At the G0W0@r2SCAN level, F₂O₄SeSn [No. 85] shows a calculated G0W0 band gap of 7.08 eV. At the G0W0@r2SCAN level, O₁₁V₂W₂ [No. 2] shows a calculated G0W0 band gap of 3.22 eV. At the G0W0@r2SCAN level, Cs6Rb8Si4Te3F24 [R-3m] shows a calculated G0W0 band gap of 4.21 eV. According to G0W0@r2SCAN, SnSiO2F4 [P-1] has a calculated G0W0 band gap of 7.00 eV.